{"formula": "AlCl3 adsorbate on Al-terminated RuAl(100) bearing 13.0 F atoms nm⁻²", "case": "1.07 nm² cell", "xc": "r²SCAN+rVV10//rev-vdW-DF2", "remark": "the same calculation in rev-vdW-DF2 missed its lab check on clean surfaces; the surface itself rearranges; the layer rearranges into a higher form than its reference, and a lower one may exist", "adsorption energy (negative if bound) [eV]": -1.76}
{"formula": "Ta(NtBu)(NEt2)3 adsorbed on Ge(100)-(2×1), with one OH and one H on each dimer, and every OH on the same side of the row", "case": "coverage 0.39 per nm², intact", "xc": "r²SCAN+rVV10", "remark": "not checked against measurements; at best metastable, as a reacted form is lower in r2SCAN+rVV10", "adsorption energy (negative if bound) [eV]": -1.11}